Simulation summary

Within hybrid DFT (HSE06), Pd_Zr in monoclinic ZrO2 (P2_1/c) (spin magnetic moments of 1 and 0 μB in charge states +1 and 0, respectively) (remark: the same atoms are lower as another defect; such values missed their lab check) is found to have an effective phonon energy (charge +1, along the +1/0 configuration coordinate) of 30 meV, a relaxation energy (charge 0, from the geometry of charge +1) of 1.04 eV, a Huang Rhys factor (charge 0, from the geometry of charge +1) of 26, an effective phonon energy (charge 0, along the +1/0 configuration coordinate) of 33 meV and an emission width at 0 K (electron capture at charge +1) of 0.50 eV.